According to r²SCAN+D3(BJ), NbZnI4 [C2/m, #12] has a density of states within about 0.2 eV of the Fermi energy of 0.739 states/eV per atom.
According to GGA-PBEsol, Li3Zr3PdPt2Ga3 [Imm2, #44] has an enthalpy of formation of -0.80 eV atom⁻¹.
According to RPA@r²SCAN, SrTiO3 [R-3c, #167] has an enthalpy of formation of -3.41 eV atom⁻¹. As measured, SrTiO3 (cubic, Pm-3m) has a formation enthalpy of -1684 kJ/mol.
At the r²SCAN level, W3Ge [Pm-3n] (remark: without LO-TO splitting) shows a highest-frequency Γ mode without LO–TO splitting of 249 cm-1.
According to r²SCAN+SOC, Sn3CSi [R3m, #160] (remark: doubtful: it includes the strain energy of another functional's geometry) has an enthalpy of formation of 0.58 eV atom⁻¹.
At the GGA-PBEsol level, CdAs2 [I4122, #98] (+0.8% uniaxial deformation along [001]) shows an atomic volume of 24.6 A^3/atom.
According to GGA-PBEsol, CaCd2PdPt [Cmcm, #63] has an atomic volume of 21.0 A^3/atom.
At the HSE level, Mg4RhCu [I422, #97] (under +6.75% shear between [110] and [001]) shows a calculated band gap of 0.00 eV.